Compound & Symmetry & Case & experimental value & Theory & Remark & Result \\
\hline
Pd$_3$Pt$_2$NiGe$_3$ & No. 6 & - & - & r2SCAN & - & formation enthalpy -0.5 eV/atom \\
PdNi & Pmmn & spins alternating (010) planes & - & LDA & - & atomic volume 12 Å³ per atom \\
Fe2PCl & P-4m2 & - & - & PBE & - & net magnetic moment μ 1.0 μB/atom \\
ScAl$_7$N$_8$ & No. 8 & - & - & MACE-MPA-0 (machine-learned potential) & - & formation enthalpy -1.5 eV/atom \\
Li$_3$Fe$_3$NbO$_8$ & No. 166 & - & - & MACE-MPA-0 (machine-learned potential) & - & atomic volume 11 Å³ per atom \\
Pb$_2$Ge$_2$Se$_3$Te$_3$ & No. 8 & -1.5% biaxial strain in the (001) plane & - & rVV10 & - & unit-cell parameter a 19.33 Å; unit cell dimension b 4.144 Å; cell length c 7.521 Å; theoretical density 6.666 g/cm³; average nearest-neighbor distance 2.826 Å; min. Te–1NN distance 2.813 Å \\
Au$_2$HgSn & No. 187 & - & - & PBE & doubtful: it includes the strain energy of another functional's geometry & formation enthalpy 0.0 eV/atom \\
WPt$_3$ & No. 139 & -1.5% biaxial strain in the (001) plane & - & PET-OMat-S (machine-learned potential) & - & E(ε) − E(0) 8.251 meV per atom; average in-plane stress (tensile positive) -5.803 GPa \\
rhombohedral LaAlO$_3$ & No. 167 & - & - & PBE & doubtful: it includes the strain energy of another functional's geometry & relative energy vs. the Pm$\bar{3}$m polymorph -4.49 meV per atom \\
rutile GeO$_2$ & - & +1% biaxial strain in the (001) plane, other dimensions held & unstrained GeO2 (rutile, P42/mnm): band gap 4.68 eV & HSE06 & - & computed direct band gap 2.964 eV \\
WMoS4 & - & sheet, +1.5% uniaxial strain in its plane, at right angles to a shortest lattice vector, other dimensions held & - & Stillinger-Weber (force field) & - & E(ε) − E(0) 2.268 meV per atom; 2D uniaxial stress σ (positive in tension) 1.694 N/m \\
SrAl2SnO6 & R32 & - & - & HSE06@PBE & - & computed direct band gap 2.093 eV \\